{"formula": "gaseous Rh(CH3C(O)O)F5", "xc": "PW6B95-D3(BJ)//ωB97X-D3(BJ)", "remark": "the doublet is spin-contaminated, so the true gap may be twice this", "doublet energy relative to the quartet state [kJ/mol]": 9.6}
{"formula": "gaseous Ru(CH3)2F3", "xc": "PBE0-D3(BJ)//ωB97X-D3(BJ)", "doublet energy relative to the quartet state [kJ/mol]": 33.6}
{"formula": "gaseous RhCl3F3", "xc": "ωB97M-V//ωB97X-D3(BJ)", "remark": "the doublet is spin-contaminated, so the true gap may be twice this; a ground state's spin is unsure; a species has a lower, rearranged form", "doublet energy relative to the quartet state [kJ/mol]": 2.6}